* bare (111)-oriented iridium surface, surface Ir atom (bonded to 9 Ir, and to C and Mo of the adsorbate; 0.2 Å above the adsorbate-free surface's top heavy atom; one of 2 alike) beside intact adsorbed Mo(CO)6, coverage 0.98 per nm²: RPBE ΔSCF on r2SCAN+rVV10 geometries (remark: its lab check passed, but had no case like this; at best metastable, as a reacted form is lower) Fermi-referenced Ir 4f7/2 XPS binding energy calibrated to a single measured peak 60.79 eV, Ir 4f7/2 CLS relative to the substrate component -0.02 eV